Relaxed structures from a DFT study of the aqueous cleavage of the Si-H bond of Si(SiH3)F2-H (a cluster model of silicon) by NH2O⁻; 3 further explicit waters

They can include metastable forms and fragments. Learned potentials proposed many of the starting structures.

The reactants' complex (2 F, 12 H, 1 N, 4 O and 2 Si atoms, charge -1, singlet), relaxed in B3LYP-D4 in a continuum of water:
21
pbc="F F F"
F -0.299 0.494 2.623
Si 0.572 1.771 2.126
F -0.337 2.551 1.032
Si 2.693 1.218 1.314
H 0.552 2.674 3.302
O 0.549 0.016 -0.048
N 0.338 -1.345 0.312
O -2.798 -1.042 -2.665
O -1.309 0.719 -1.55
O -1.267 -2.975 -1.337
H 2.873 1.754 -0.056
H 3.706 1.873 2.192
H 2.928 -0.243 1.37
H 0.032 -1.344 1.291
H 1.268 -1.775 0.32
H -2.219 -0.301 -2.237
H -2.63 -0.982 -3.617
H -0.265 0.299 -0.679
H -1.838 1.372 -1.07
H -1.833 -2.359 -1.856
H -0.717 -2.375 -0.765

The products' complex (2 F, 12 H, 1 N, 4 O and 2 Si atoms, charge -1, singlet), relaxed in B3LYP-D4 in a continuum of water:
21
pbc="F F F"
F 1.725 -1.03 -1.151
Si 0.053 -0.571 -1.015
F -1.604 -0.118 -0.854
Si -0.415 -2.067 -2.767
H 2.21 1.247 1.35
O 0.141 -1.117 0.596
N -0.912 -0.928 1.546
O 0.435 1.048 -1.311
O -0.399 1.425 2.833
O -0.563 2.955 0.49
H -1.848 -2.143 -3.176
H -0.004 -3.455 -2.402
H 0.359 -1.719 -3.995
H -0.932 -1.803 2.078
H -0.586 0.527 2.413
H 1.384 1.196 -1.437
H 2.946 1.272 1.541
H -0.508 2.461 1.34
H 0.539 1.396 3.076
H -1.793 -0.888 1.021
H -0.229 2.313 -0.174

An intermediate (2 F, 12 H, 1 N, 4 O and 2 Si atoms, charge -1, singlet), relaxed in B3LYP-D4 in a continuum of water:
21
pbc="F F F"
F -0.456 -1.988 0.966
Si 0.903 -0.791 0.846
F 2.281 0.302 0.759
Si 1.393 -1.783 -1.233
H 1.404 -1.312 2.144
O -3.049 -1.475 0.894
N -2.866 -0.061 0.957
O 2.588 2.149 -1.268
O -0.177 2.515 -0.956
O -0.162 0.506 0.878
H 0.206 -1.716 -2.136
H 1.713 -3.233 -1.074
H 2.534 -1.177 -1.978
H 1.638 2.402 -1.274
H -3.368 0.326 0.151
H -1.138 0.29 0.932
H 2.614 1.472 -0.562
H -0.388 3.33 -0.476
H -2.126 -1.818 0.905
H -0.173 1.805 -0.264
H -3.372 0.257 1.79

An intermediate (2 F, 12 H, 1 N, 4 O and 2 Si atoms, charge -1, singlet), relaxed in B3LYP-D4 in a continuum of water:
21
pbc="F F F"
F -0.785 2.616 0.556
Si 0.692 1.918 0.239
F 1.388 3.488 -0.027
Si 1.262 1.389 -1.989
H 1.49 1.742 1.485
O -0.015 0.258 0.433
N -0.532 -0.093 1.72
O 1.057 -2.239 -0.236
O -1.064 -2.805 1.62
O -2.025 -0.551 -1.253
H 0.95 0.007 -2.445
H 2.724 1.598 -2.201
H 0.565 2.326 -2.917
H 0.202 0.129 2.406
H -0.946 -1.812 1.698
H 0.807 -1.297 -0.111
H -1.689 -1.35 -1.686
H -1.284 -0.261 -0.67
H 0.402 -2.694 0.33
H -1.892 -2.919 1.13
H -1.306 0.55 1.917

An intermediate (2 F, 12 H, 1 N, 4 O and 2 Si atoms, charge -1, singlet), relaxed in B3LYP-D4 in a continuum of water:
21
pbc="F F F"
F 1.262 2.768 -0.583
Si 1.225 1.075 -0.04
F 2.966 1.038 -0.045
Si 1.021 0.453 -2.353
H 1.169 1.594 1.397
O -0.661 1.062 -0.034
N -1.25 1.113 1.23
O 1.196 -0.645 0.549
O -0.534 -2.488 -0.114
O -2.464 -1.386 1.427
H 0.598 -0.963 -2.628
H 2.297 0.587 -3.138
H 0.044 1.265 -3.158
H -0.511 1.305 1.936
H -1.73 0.2 1.444
H 2.097 -0.975 0.667
H -2.43 -1.827 2.289
H -1.804 -1.868 0.86
H -0.714 -2.403 -1.062
H 0.162 -1.783 0.084
H -1.939 1.878 1.272

An intermediate (2 F, 12 H, 1 N, 4 O and 2 Si atoms, charge -1, singlet), relaxed in B3LYP-D4 in a continuum of water:
21
pbc="F F F"
F -1.709 0.664 -3.013
Si -1.869 0.914 -1.376
F -3.423 1.606 -1.602
Si -2.694 -0.816 -0.01
H -1.299 2.176 -0.85
O 0.259 0.122 0.177
N -0.038 0.155 -1.195
O 3.615 -0.335 1.799
O 1.606 -2.021 0.783
O 2.146 1.826 0.755
H -1.854 -2.044 -0.04
H -4.062 -1.213 -0.454
H -2.828 -0.385 1.41
H 0.664 0.725 -1.688
H 0.052 -0.791 -1.591
H 2.974 -1.023 1.511
H 3.185 0.498 1.502
H 1.08 -2.523 1.423
H 1.039 -1.212 0.547
H 1.376 1.206 0.531
H 1.78 2.471 1.378

An intermediate (2 F, 12 H, 1 N, 4 O and 2 Si atoms, charge -1, singlet), relaxed in B3LYP-D4 in a continuum of water:
21
pbc="F F F"
F 2.491 0.421 -0.352
Si 0.766 0.18 -0.198
F 0.368 1.713 -0.916
Si 0.8 -0.889 -2.348
H 0.811 0.743 1.192
O 0.2 -2.425 1.138
N 1.316 -1.657 0.731
O -1.267 3.41 0.554
O -0.947 -0.322 0.134
O -2.413 1.174 1.819
H -0.553 -1.137 -2.952
H 1.541 -0.113 -3.392
H 1.453 -2.241 -2.35
H 1.893 -2.257 0.132
H 1.869 -1.45 1.57
H -0.648 2.893 0
H -1.724 2.714 1.077
H -0.548 -1.826 0.869
H -1.472 -0.537 -0.652
H -1.868 0.583 1.229
H -2.069 1.022 2.712

A reactant or product on its own (2 F, 5 H, 1 N, 1 O and 2 Si atoms, singlet), relaxed in B3LYP-D4 in a continuum of water:
11
pbc="F F F"
N 1.525 1.867 0.668
O 0.286 1.137 0.444
Si 0.457 -0.37 -0.175
F 1.422 -1.24 0.779
F 1.289 -0.295 -1.554
Si -1.647 -1.344 -0.449
H 1.471 2.128 1.658
H 1.387 2.737 0.144
H -2.397 -0.558 -1.457
H -1.45 -2.738 -0.915
H -2.344 -1.323 0.858
